compound & space group & case & functional & result \\
\hline
Ca3BSbO3 & P63/mmc & Ge substituting for B, 1 in 6 & HSE06 hybrid DFT & a-axis lattice constant 5.189 Å; unit-cell edge length c 12.77 Å; ⟨d_NN⟩ (dopant site, 3-fold coordination) 1.805 Å; relative change in mean atomic volume 1.788 % \\
Fe4Co5Ni7 & P2/m & neutral Fe_Ni (site 4 of 4), 32-atom cell & HSE06 hybrid DFT & average DOS within approximately ±0.4 eV of the Fermi level 0.264 states/eV per atom; spin polarization near E_F -22.98 %; total spin magnetic moment of the cell 56.4 μB; maximum atom-resolved spin moment 3.332 μB \\